Formula & System & Method & Remark & Energy relative to AbC AbbA stacking [meV per unit cell] & vdW gap d_vdW (atomic plane to atomic plane) [Å] & Electrostatic potential jump from the vacuum below to the vacuum above [mV] \\
\hline
bilayer of GaSe-type GaInS2 (S-Ga-In-S from the bottom) on HfSe2 midway between AbC AbbA and AbC BccB stacking & site order bottom to top, uppercase = anion, coherently strained layers & r²SCAN+rVV10 & not checked against measurements & 21.97 & 3.266 & -357.8 \\